DFT results

When Cs2O5SSe [P1] is calculated with DFT-r2SCAN, the Voigt–Reuss–Hill shear modulus is 4.95 GPa, the isotropic Young's modulus in the Voigt–Reuss–Hill (VRH) scheme is 13.35 GPa, the highest phonon frequency at q = 0 for the cell used in the calculation is 1108 cm⁻¹, the Poisson's ratio νH in the Hill approximation is 0.348, the polycrystalline longitudinal elastic wave velocity vl is 2.471 km/s and the transverse wave speed cT in a polycrystalline solid is 1.192 km/s.
When KLa2FeO6 [R-3] is calculated with DFT-r2SCAN (remark: without LO-TO splitting), the ω_max(Γ) is 659 cm⁻¹.
When Al2CoRu [Cmmm] is calculated with DFT (LDA), the mean atomic volume is 12.1 Å³ per atom.
When Hg2S4SnZn [I-42m] is calculated with PBEsol0+SOC, the mean atomic volume is 24.8 Å³ per atom.